Relaxed structures from a DFT study of interstitial O at the threading edge (a-type) dislocation in GaN (P63mc)

They can include metastable forms and reference structures, such as a clean host or a free molecule. Learned potentials proposed many of the starting structures, and made any amorphous part.

The defect in the dipole's cell (Ga340N340O), relaxed in r2SCAN:
681
Lattice="27.1054 0 -0.0001 1.511 27.6512 -0.0001 0 0 10.3674" pbc="T T T"
Ga 19.521 1.55 -0.001
Ga 16.19 1.61 0
Ga 22.86 1.601 0
Ga 12.821 1.77 0
Ga 26.248 1.756 0
Ga 2.557 1.942 0
Ga 9.426 1.952 0
Ga 4.122 4.74 0.001
Ga 7.867 4.757 0.001
Ga 17.973 9.802 0.001
Ga 21.074 9.768 0.001
Ga 24.166 9.847 0.001
Ga 14.91 9.941 0.001
Ga 27.195 10.044 0.001
Ga 11.895 10.131 0.001
Ga 19.517 12.536 0
Ga 22.581 12.559 0
Ga 16.494 12.689 0
Ga 25.59 12.763 -0.001
Ga 13.499 12.896 0.001
Ga 1.445 13.058 -0.001
Ga 10.526 13.124 0.001
Ga 4.452 13.267 -0.001
Ga 7.514 13.287 0
Ga 15.074 15.664 0.001
Ga 26.984 15.769 0.001
Ga 12.077 15.863 0.003
Ga 2.898 15.974 0.003
Ga 9.045 16.015 0.004
Ga 5.969 16.056 0.003
Ga 16.722 18.415 0.009
Ga 25.337 18.478 0.01
Ga 13.691 18.606 0.005
Ga 1.279 18.686 0.006
Ga 10.618 18.749 0.005
Ga 4.382 18.798 0.005
Ga 7.506 18.818 0.004
Ga 2.672 21.498 0.003
Ga 9.111 21.549 0.003
Ga 12.321 21.456 0.003
Ga 5.898 21.565 0.002
Ga 24.548 23.913 -0.001
Ga 14.135 24.084 0
Ga 27.959 24.111 0
Ga 10.803 24.236 0.001
Ga 4.204 24.253 0.001
Ga 7.507 24.294 0.001
Ga 19.346 26.49 0.002
Ga 22.719 26.492 0.002
Ga 15.94 26.661 0.002
Ga 26.142 26.667 0.002
Ga 12.551 26.846 0.001
Ga 2.447 26.851 0.001
Ga 5.837 27.003 0
Ga 9.175 27.001 0
N 17.976 9.81 1.946
N 21.077 9.774 1.944
N 24.17 9.855 1.944
N 14.906 9.953 1.947
N 11.878 10.146 1.946
N 27.21 10.054 1.943
N 3.034 10.379 1.924
N 8.943 10.42 1.925
N 5.988 10.653 1.901
N 19.524 12.55 1.935
N 22.574 12.573 1.935
N 16.503 12.702 1.94
N 25.579 12.776 1.938
N 13.509 12.916 1.945
N 1.434 13.07 1.938
N 10.533 13.137 1.939
N 4.437 13.296 1.93
N 7.526 13.316 1.931
N 21.036 15.269 1.92
N 18.051 15.423 1.926
N 24.014 15.472 1.925
N 15.085 15.686 1.945
N 26.97 15.787 1.941
N 12.087 15.882 1.944
N 2.885 15.993 1.941
N 9.057 16.033 1.942
N 5.969 16.071 1.941
N 19.607 18.079 1.863
N 22.446 18.106 1.865
N 16.706 18.44 1.949
N 25.347 18.501 1.949
N 13.684 18.625 1.947
N 1.284 18.7 1.945
N 4.384 18.805 1.947
N 7.509 18.825 1.948
N 10.62 18.761 1.948
N 18.676 21.134 1.895
N 23.385 21.16 1.894
N 15.474 21.316 1.939
N 26.599 21.36 1.939
N 19.521 1.525 1.965
N 16.193 1.584 1.966
N 22.857 1.571 1.966
N 12.819 1.747 1.965
N 26.251 1.728 1.965
N 2.562 1.918 1.967
N 9.421 1.932 1.967
N 5.996 2.096 1.974
N 17.882 4.275 1.96
N 21.164 4.261 1.96
N 24.472 4.334 1.961
N 14.588 4.37 1.961
N 0.73 4.497 1.963
N 11.244 4.537 1.964
N 4.169 4.713 1.972
N 7.819 4.731 1.973
N 19.524 7.005 1.954
N 22.733 7.027 1.953
N 16.323 7.071 1.955
N 25.955 7.143 1.954
N 13.121 7.212 1.956
N 2.092 7.362 1.952
N 9.893 7.415 1.954
N 5.212 7.8 1.951
N 6.78 7.81 1.952
N 2.695 21.495 1.951
N 9.108 21.546 1.953
N 12.299 21.458 1.951
N 5.904 21.56 1.953
N 21.032 23.622 1.987
N 17.512 23.866 1.968
N 24.562 23.884 1.968
N 14.123 24.071 1.961
N 27.971 24.092 1.96
N 4.207 24.235 1.961
N 10.8 24.222 1.961
N 7.507 24.28 1.961
N 19.35 26.452 1.973
N 22.716 26.453 1.973
N 15.939 26.633 1.966
N 26.144 26.634 1.966
N 2.45 26.823 1.964
N 12.549 26.823 1.964
N 5.834 26.979 1.966
N 9.178 26.979 1.967
Ga 17.851 0.665 2.593
Ga 21.193 0.665 2.593
Ga 14.472 0.824 2.593
Ga 24.586 0.823 2.593
Ga 0.891 1.008 2.594
Ga 11.083 1.01 2.594
Ga 4.31 1.181 2.591
Ga 7.68 1.182 2.591
Ga 16.218 3.433 2.592
Ga 19.52 3.374 2.592
Ga 22.83 3.419 2.592
Ga 12.882 3.588 2.592
Ga 26.185 3.566 2.593
Ga 2.484 3.757 2.597
Ga 9.499 3.774 2.597
Ga 5.996 3.974 2.597
Ga 17.908 6.117 2.592
Ga 21.134 6.102 2.592
Ga 14.686 6.214 2.592
Ga 24.373 6.174 2.592
Ga 0.529 6.333 2.591
Ga 11.45 6.378 2.591
Ga 3.819 6.535 2.592
Ga 8.175 6.557 2.593
Ga 19.519 8.842 2.594
Ga 16.4 8.911 2.595
Ga 22.65 8.863 2.594
Ga 25.758 8.978 2.596
Ga 13.323 9.055 2.595
Ga 1.701 9.187 2.596
Ga 10.291 9.247 2.597
Ga 4.611 9.556 2.59
Ga 7.378 9.572 2.59
Ga 17.976 11.64 2.594
Ga 21.057 11.599 2.593
Ga 24.134 11.683 2.594
Ga 14.943 11.795 2.594
Ga 27.152 11.896 2.592
Ga 11.945 11.997 2.593
Ga 3.007 12.199 2.592
Ga 8.973 12.241 2.593
Ga 5.987 12.408 2.592
Ga 19.506 14.359 2.593
Ga 22.579 14.381 2.593
Ga 16.494 14.533 2.592
Ga 25.584 14.605 2.591
Ga 13.522 14.765 2.593
Ga 1.438 14.901 2.593
Ga 10.528 14.969 2.593
Ga 4.446 15.099 2.595
Ga 7.506 15.12 2.595
Ga 21.035 17.044 2.585
Ga 18.05 17.226 2.599
Ga 24.016 17.273 2.601
Ga 15.125 17.533 2.599
Ga 26.939 17.623 2.599
Ga 12.11 17.72 2.595
Ga 2.864 17.816 2.596
Ga 5.953 17.891 2.594
Ga 9.05 17.857 2.594
Ga 16.927 20.276 2.609
Ga 25.135 20.332 2.607
Ga 1.143 20.526 2.589
Ga 13.832 20.46 2.589
Ga 4.32 20.633 2.59
Ga 10.679 20.592 2.59
Ga 7.504 20.654 2.591
Ga 19.163 22.909 2.616
Ga 22.906 22.931 2.615
Ga 15.745 23.133 2.593
Ga 26.337 23.173 2.594
Ga 2.575 23.323 2.591
Ga 12.421 23.289 2.59
Ga 5.869 23.393 2.591
Ga 9.14 23.38 2.591
Ga 21.032 25.533 2.597
Ga 17.598 25.709 2.591
Ga 24.475 25.724 2.591
Ga 14.199 25.904 2.591
Ga 27.894 25.922 2.592
Ga 4.173 26.074 2.591
Ga 7.506 26.122 2.591
Ga 10.832 26.062 2.591
Ga 19.643 19.756 2.694
Ga 22.416 19.785 2.698
N 17.912 6.123 4.546
N 21.128 6.11 4.545
N 14.71 6.214 4.545
N 24.348 6.18 4.544
N 0.448 6.325 4.54
N 11.533 6.365 4.542
N 3.562 6.494 4.521
N 8.438 6.514 4.522
N 19.516 8.838 4.538
N 16.402 8.902 4.538
N 22.643 8.859 4.537
N 13.339 9.038 4.537
N 25.742 8.966 4.535
N 1.664 9.166 4.531
N 10.332 9.223 4.533
N 4.54 9.54 4.502
N 7.453 9.556 4.502
N 17.967 11.625 4.533
N 21.056 11.589 4.532
N 24.141 11.669 4.532
N 14.931 11.772 4.535
N 27.164 11.873 4.532
N 11.939 11.975 4.536
N 3.006 12.191 4.523
N 8.978 12.233 4.525
N 5.989 12.371 4.512
N 19.498 14.343 4.523
N 22.59 14.365 4.522
N 16.473 14.502 4.528
N 25.608 14.576 4.527
N 13.507 14.741 4.537
N 1.452 14.885 4.531
N 10.517 14.954 4.534
N 4.456 15.08 4.528
N 7.499 15.101 4.529
N 21.038 17.03 4.496
N 18.03 17.19 4.521
N 24.038 17.238 4.522
N 15.115 17.511 4.539
N 26.95 17.606 4.537
N 12.1 17.704 4.54
N 2.874 17.802 4.537
N 9.042 17.844 4.538
N 5.954 17.882 4.537
N 19.615 19.765 4.468
N 22.45 19.796 4.471
N 16.89 20.284 4.545
N 25.177 20.344 4.543
N 1.169 20.527 4.541
N 13.806 20.455 4.542
N 4.328 20.635 4.543
N 10.666 20.59 4.544
N 7.501 20.655 4.544
N 17.848 0.69 4.56
N 21.195 0.691 4.56
N 14.469 0.855 4.556
N 24.588 0.859 4.556
N 0.892 1.043 4.557
N 11.082 1.04 4.558
N 4.315 1.217 4.562
N 7.674 1.216 4.562
N 19.52 3.392 4.553
N 22.828 3.44 4.553
N 16.219 3.451 4.553
N 12.889 3.606 4.553
N 26.178 3.589 4.553
N 2.472 3.774 4.56
N 9.512 3.787 4.561
N 5.996 4.035 4.573
N 19.159 22.929 4.581
N 22.912 22.955 4.58
N 15.739 23.154 4.56
N 26.343 23.199 4.56
N 2.579 23.345 4.554
N 12.416 23.306 4.555
N 5.87 23.41 4.552
N 9.137 23.395 4.552
N 21.033 25.552 4.569
N 17.594 25.747 4.557
N 24.48 25.766 4.557
N 14.194 25.938 4.556
N 27.898 25.961 4.555
N 4.178 26.106 4.556
N 7.506 26.146 4.556
N 10.827 26.091 4.557
Ga 4.885 7.717 5.086
Ga 7.111 7.732 5.087
Ga 19.521 1.547 5.184
Ga 16.19 1.608 5.183
Ga 22.859 1.6 5.183
Ga 12.819 1.772 5.184
Ga 26.25 1.759 5.184
Ga 2.558 1.945 5.184
Ga 9.425 1.955 5.184
Ga 5.996 2.131 5.181
Ga 17.882 4.288 5.182
Ga 21.161 4.276 5.182
Ga 14.594 4.383 5.18
Ga 24.464 4.352 5.18
Ga 0.711 4.512 5.178
Ga 11.263 4.547 5.178
Ga 4.123 4.74 5.184
Ga 7.867 4.758 5.185
Ga 19.522 7.009 5.182
Ga 22.719 7.031 5.181
Ga 16.334 7.071 5.181
Ga 25.91 7.144 5.179
Ga 13.167 7.207 5.179
Ga 1.946 7.352 5.179
Ga 10.043 7.402 5.18
Ga 17.973 9.801 5.185
Ga 21.074 9.767 5.185
Ga 24.165 9.846 5.185
Ga 14.908 9.937 5.185
Ga 27.197 10.04 5.184
Ga 11.895 10.129 5.184
Ga 3.013 10.375 5.179
Ga 8.969 10.416 5.18
Ga 5.99 10.575 5.168
Ga 19.518 12.537 5.185
Ga 22.579 12.559 5.185
Ga 16.488 12.678 5.185
Ga 25.595 12.753 5.184
Ga 13.498 12.894 5.183
Ga 1.446 13.056 5.182
Ga 10.525 13.123 5.184
Ga 4.453 13.265 5.183
Ga 7.514 13.286 5.183
Ga 21.038 15.259 5.176
Ga 18.029 15.393 5.185
Ga 24.04 15.442 5.185
Ga 15.069 15.662 5.182
Ga 26.987 15.767 5.181
Ga 12.073 15.862 5.186
Ga 2.9 15.973 5.186
Ga 9.044 16.014 5.187
Ga 5.97 16.055 5.186
Ga 19.6 18.072 5.184
Ga 22.455 18.101 5.184
Ga 16.701 18.431 5.168
Ga 25.354 18.496 5.168
Ga 13.675 18.61 5.187
Ga 1.294 18.69 5.187
Ga 10.61 18.75 5.188
Ga 4.389 18.799 5.187
Ga 7.506 18.818 5.187
Ga 18.63 21.119 5.213
Ga 23.436 21.151 5.212
Ga 15.435 21.32 5.194
Ga 26.639 21.37 5.193
Ga 2.711 21.504 5.186
Ga 12.281 21.462 5.186
Ga 5.907 21.567 5.186
Ga 9.101 21.551 5.186
Ga 21.034 23.652 5.215
Ga 17.501 23.907 5.194
Ga 24.574 23.931 5.194
Ga 14.117 24.101 5.187
Ga 27.977 24.128 5.187
Ga 10.795 24.243 5.185
Ga 4.211 24.26 5.185
Ga 7.506 24.298 5.185
Ga 19.347 26.48 5.184
Ga 22.719 26.483 5.184
Ga 15.935 26.667 5.186
Ga 26.147 26.674 5.186
Ga 2.452 26.858 5.185
Ga 12.546 26.852 5.185
Ga 5.839 27.007 5.184
Ga 9.173 27.005 5.184
O 21.019 20.896 6.983
N 19.521 1.532 7.149
N 16.19 1.591 7.149
N 22.86 1.578 7.149
N 26.253 1.732 7.148
N 12.817 1.75 7.149
N 17.882 4.277 7.144
N 21.164 4.263 7.143
N 24.473 4.337 7.144
N 14.586 4.372 7.145
N 0.731 4.499 7.147
N 11.243 4.538 7.148
N 19.524 7.007 7.137
N 22.733 7.029 7.137
N 16.323 7.072 7.138
N 25.955 7.144 7.138
N 13.121 7.212 7.14
N 2.093 7.362 7.136
N 9.893 7.415 7.137
N 5.212 7.799 7.135
N 6.78 7.81 7.136
N 17.977 9.812 7.13
N 21.077 9.776 7.129
N 24.17 9.856 7.128
N 14.906 9.952 7.132
N 11.878 10.145 7.129
N 27.211 10.053 7.127
N 3.035 10.377 7.108
N 8.943 10.419 7.109
N 5.988 10.652 7.085
N 19.525 12.556 7.12
N 22.573 12.578 7.119
N 16.501 12.7 7.126
N 25.582 12.773 7.124
N 13.507 12.914 7.128
N 1.436 13.067 7.121
N 10.532 13.135 7.123
N 4.438 13.294 7.114
N 7.526 13.315 7.115
N 21.036 15.286 7.097
N 18.043 15.422 7.118
N 24.023 15.469 7.118
N 15.078 15.68 7.127
N 26.977 15.78 7.124
N 12.083 15.879 7.128
N 2.889 15.99 7.124
N 9.056 16.032 7.126
N 5.971 16.069 7.125
N 19.582 18.098 7.104
N 22.473 18.123 7.104
N 16.674 18.434 7.118
N 25.38 18.496 7.117
N 13.667 18.624 7.132
N 1.3 18.699 7.13
N 4.391 18.805 7.131
N 7.509 18.825 7.132
N 10.613 18.761 7.132
N 18.413 21.163 7.143
N 23.637 21.192 7.143
N 15.396 21.322 7.145
N 26.673 21.367 7.145
N 2.72 21.499 7.138
N 9.101 21.548 7.138
N 12.272 21.462 7.138
N 5.91 21.562 7.138
N 14.117 24.078 7.147
N 27.978 24.1 7.147
N 4.21 24.239 7.145
N 10.797 24.225 7.146
N 7.507 24.282 7.145
N 2.452 26.827 7.148
N 12.547 26.826 7.149
N 2.563 1.919 7.151
N 9.42 1.934 7.151
N 5.996 2.098 7.158
N 4.169 4.713 7.156
N 7.818 4.732 7.157
N 21.034 23.692 7.176
N 17.501 23.89 7.155
N 24.575 23.91 7.154
N 19.345 26.47 7.155
N 22.722 26.471 7.155
N 15.935 26.641 7.151
N 26.149 26.644 7.151
N 5.835 26.981 7.15
N 9.177 26.981 7.151
Ga 19.706 19.902 7.689
Ga 22.349 19.927 7.689
Ga 17.848 0.675 7.775
Ga 21.196 0.675 7.775
Ga 14.471 0.829 7.777
Ga 24.588 0.828 7.777
Ga 0.892 1.011 7.778
Ga 11.082 1.013 7.778
Ga 4.31 1.182 7.776
Ga 7.68 1.183 7.775
Ga 16.217 3.438 7.776
Ga 19.52 3.378 7.776
Ga 22.831 3.423 7.776
Ga 12.881 3.59 7.776
Ga 26.186 3.568 7.776
Ga 2.484 3.758 7.781
Ga 9.499 3.775 7.781
Ga 5.996 3.975 7.781
Ga 17.908 6.12 7.776
Ga 21.135 6.104 7.776
Ga 14.685 6.215 7.776
Ga 24.374 6.176 7.775
Ga 0.529 6.334 7.775
Ga 11.449 6.379 7.775
Ga 3.819 6.535 7.776
Ga 8.175 6.557 7.777
Ga 19.519 8.844 7.778
Ga 16.4 8.912 7.779
Ga 22.65 8.865 7.778
Ga 25.758 8.979 7.779
Ga 13.322 9.055 7.78
Ga 1.701 9.187 7.781
Ga 10.291 9.246 7.781
Ga 4.611 9.555 7.774
Ga 7.378 9.572 7.773
Ga 17.977 11.643 7.777
Ga 21.057 11.603 7.776
Ga 24.133 11.686 7.777
Ga 14.942 11.795 7.778
Ga 27.154 11.894 7.776
Ga 11.944 11.995 7.777
Ga 3.008 12.197 7.776
Ga 8.972 12.24 7.776
Ga 5.988 12.407 7.776
Ga 19.509 14.37 7.771
Ga 22.576 14.392 7.771
Ga 16.491 14.533 7.776
Ga 25.588 14.604 7.775
Ga 13.518 14.762 7.775
Ga 1.442 14.897 7.775
Ga 10.526 14.967 7.777
Ga 4.449 15.097 7.779
Ga 7.506 15.118 7.779
Ga 21.036 17.071 7.758
Ga 18.036 17.241 7.76
Ga 24.031 17.288 7.759
Ga 15.112 17.527 7.771
Ga 26.952 17.617 7.772
Ga 12.102 17.716 7.777
Ga 2.872 17.812 7.778
Ga 5.956 17.89 7.778
Ga 9.047 17.855 7.778
Ga 16.859 20.265 7.784
Ga 25.203 20.32 7.785
Ga 1.177 20.525 7.782
Ga 13.796 20.458 7.781
Ga 4.331 20.633 7.778
Ga 10.666 20.592 7.778
Ga 7.503 20.654 7.777
Ga 19.177 22.883 7.75
Ga 22.895 22.911 7.752
Ga 15.746 23.133 7.768
Ga 26.336 23.174 7.769
Ga 2.578 23.325 7.773
Ga 12.418 23.291 7.773
Ga 5.87 23.395 7.775
Ga 9.139 23.382 7.775
Ga 21.032 25.561 7.773
Ga 17.598 25.718 7.775
Ga 24.476 25.734 7.776
Ga 14.198 25.908 7.776
Ga 27.895 25.926 7.777
Ga 4.174 26.076 7.776
Ga 7.506 26.123 7.775
Ga 10.832 26.064 7.776
N 20.239 19.848 9.64
N 21.82 19.862 9.641
N 17.846 0.695 9.744
N 21.197 0.697 9.744
N 14.471 0.851 9.741
N 24.586 0.854 9.741
N 0.889 1.038 9.742
N 11.084 1.035 9.742
N 4.315 1.214 9.746
N 7.675 1.213 9.746
N 19.52 3.394 9.737
N 22.829 3.442 9.737
N 16.218 3.453 9.737
N 12.889 3.604 9.738
N 26.178 3.587 9.737
N 2.471 3.772 9.744
N 9.513 3.785 9.745
N 17.912 6.124 9.729
N 21.128 6.111 9.729
N 14.71 6.215 9.728
N 24.349 6.181 9.728
N 0.448 6.325 9.724
N 11.534 6.366 9.726
N 3.561 6.494 9.705
N 8.438 6.514 9.706
N 19.516 8.839 9.722
N 16.402 8.903 9.722
N 22.644 8.86 9.721
N 13.34 9.04 9.721
N 25.742 8.968 9.719
N 1.663 9.168 9.715
N 10.333 9.224 9.717
N 4.539 9.541 9.686
N 7.453 9.557 9.686
N 17.966 11.627 9.716
N 21.056 11.591 9.715
N 24.142 11.671 9.715
N 14.936 11.78 9.72
N 27.159 11.881 9.717
N 11.941 11.976 9.72
N 3.004 12.193 9.707
N 8.978 12.234 9.709
N 5.989 12.372 9.696
N 19.498 14.343 9.703
N 22.589 14.365 9.703
N 16.489 14.523 9.715
N 25.593 14.596 9.713
N 13.513 14.745 9.721
N 1.446 14.889 9.715
N 10.52 14.956 9.718
N 4.454 15.082 9.713
N 7.499 15.102 9.713
N 21.039 16.997 9.67
N 18.073 17.243 9.694
N 23.999 17.29 9.694
N 15.139 17.516 9.722
N 26.928 17.612 9.719
N 12.112 17.706 9.724
N 2.863 17.805 9.722
N 9.046 17.847 9.723
N 5.951 17.884 9.722
N 17.101 20.245 9.741
N 24.967 20.302 9.74
N 13.879 20.451 9.738
N 28.203 20.522 9.737
N 4.306 20.635 9.732
N 10.69 20.59 9.733
N 7.502 20.656 9.731
N 19.21 22.931 9.733
N 22.861 22.955 9.733
N 15.773 23.135 9.739
N 26.309 23.179 9.738
N 2.565 23.338 9.737
N 12.43 23.299 9.738
N 5.866 23.407 9.736
N 9.141 23.392 9.736
N 17.603 25.738 9.746
N 24.47 25.756 9.746
N 14.203 25.926 9.741
N 27.889 25.949 9.741
N 4.175 26.1 9.741
N 7.506 26.142 9.74
N 10.83 26.086 9.741
N 5.996 4.034 9.757
N 21.033 25.58 9.756
Ga 4.885 7.717 10.27
Ga 7.111 7.732 10.271
Ga 19.647 18.086 10.318
Ga 22.414 18.108 10.32
Ga 18.84 21.113 10.336
Ga 23.221 21.14 10.336
Ga 5.996 2.129 10.365
Ga 17.882 4.289 10.366
Ga 21.162 4.277 10.366
Ga 14.593 4.384 10.364
Ga 24.465 4.353 10.364
Ga 0.711 4.511 10.362
Ga 11.264 4.546 10.362
Ga 19.522 7.009 10.366
Ga 22.719 7.032 10.365
Ga 16.334 7.072 10.365
Ga 25.91 7.145 10.363
Ga 13.167 7.209 10.363
Ga 1.946 7.353 10.363
Ga 10.043 7.402 10.364
Ga 3.013 10.376 10.363
Ga 8.969 10.416 10.364
Ga 5.99 10.576 10.352
Ga 21.038 15.242 10.366
Ga 18.049 15.416 10.36
Ga 24.02 15.464 10.36
Ga 15.549 21.298 10.363
Ga 26.527 21.347 10.363
Ga 21.032 23.695 10.366
Ga 17.526 23.891 10.365
